First-principles data

With GGA-PBE, we obtain for intermetallic Mn6Pt5Ni (Pmmm, #47) (remark: doubtful) a formation energy per atom of -0.29 eV per atom.
Experimentally, unstrained GeSSe (β) has a density of 3.6 g/cm³ (phase obtained by shock compression). Calculations on GeSSe (P3m1) (-0.5% uniaxial strain along [1-100]) with PBE+D3(BJ) yield an a-axis lattice constant of 3.500 Å, a c-axis lattice parameter of 5.863 Å, a theoretical density of 4.888 g/cm3, a mean nearest-neighbor separation of 2.475 Å, a shortest center-to-vertex distance in the Ge coordination polyhedron of 2.446 Å and a longest Ge bond length in the first coordination shell of 2.534 Å.
With GGA-PBEsol, we obtain for titanium zirconium carbide (TiZrC2) (P4/mmm, #123) a V/N of 11.4 A^3/atom.
Calculations on Bi2Sb2Se3Te3 (R3m, #160) (-3% (0001) biaxial strain, out-of-plane dimension fixed) with PBE+D3(BJ) yield a computed electronic band gap of 0.20 eV.